1. La6SbAs3S2 [#12]: r²SCAN+rVV10 calculated energy band gap 0.00 eV
2. BaAg5S4 [#2]: r²SCAN+rVV10 44 component of the elastic stiffness tensor in Voigt notation 16.2 GPa, 55 component of the elastic stiffness tensor in Voigt notation 15.5 GPa, 66 component of the elastic stiffness tensor in Voigt notation 14.6 GPa, 14 component of the elastic stiffness tensor in Voigt notation 10.6 GPa, 15 component of the elastic stiffness tensor in Voigt notation -3.3 GPa, 16 component of the elastic stiffness tensor in Voigt notation -10.1 GPa
3. La3Bi2Sb [Immm]: r²SCAN+rVV10 shear elastic modulus 31.6 GPa, elastic modulus 79.4 GPa, transverse contraction ratio 0.26, D_calc 7.39 g/cm^3, hydrostatic bulk modulus 54.4 GPa, elastic anisotropy (universal index) 1.6
4. CsDySnBr6 [#149]: r²SCAN+rVV10 energy separation between the two highest valence bands 1.20 eV
5. Y2NiSi [#38]: r2SCAN average Bader charge of Y 1.57 e, average Bader charge of Ni -1.49 e, average Bader charge of Si -1.65 e
6. Rb6AgF8 [#2]: r2SCAN d_NN(Ag–F) 2.13 angstrom, d_NN(Rb–F) 2.72 angstrom
7. CuMnRhSe4 [#74]: r2SCAN Cu 3d orbital occupancy per atom 9.7, band center ε_3d − E_F of occupied Cu states -2.48 eV, Mn 3d orbital occupancy per atom 5.3, band center ε_3d − E_F of occupied Mn states -3.55 eV, Rh 4d orbital occupancy per atom 8.0, band center ε_4d − E_F of occupied Rh states -2.67 eV
8. manganese(II) phosphate [#14]: HSE06 calculated min. direct gap 4.93 eV